Computed values

GGA-PBE predicts that orthorhombic ZnLiF$_{3}$ (Cmcm, orthorhombic) (remark: doubtful) has a hole mass (harmonic mean over directions) of 2.323 m_e.
r²SCAN predicts that hexagonal SnSiC$_{2}$ (P6$_{3}$mc, hexagonal) (+3% shear strain between [1-100] and [0001]) has a hole mass (harmonic mean over directions) of 0.476 m_e, an energy relative to the unstrained cell of 3.660 meV/atom and a shear stress of 2.958 GPa.
DFT-LDA predicts that a sheet of GeTaVS6 (+1.5% uniaxial strain in its plane, at right angles to a shortest lattice vector) (remark: doubtful: the gap is so narrow that the bands may be inverted) has a hole mass (harmonic mean over directions) of 0.590 m_e.
GGA-PBEsol predicts that rhombohedral Y$_{3}$LaO$_{6}$ (R3, rhombohedral) (+2.4% biaxial strain in the (0001) plane) has a hole mass (harmonic mean over directions) of 2.132 m_e, an energy relative to the unstrained cell of 14.94 meV/atom and a mean in-plane stress, positive in tension of 6.816 GPa.